Calculated properties

Crystal, Symmetry, System, Functional, Computed band gap E_g [eV]
Li4SiGeS6, Cm, -1.5% isotropic strain within the (001) plane, HSE06, 2.4
La4PdO8, Cmmm, -, HSE06, 3.0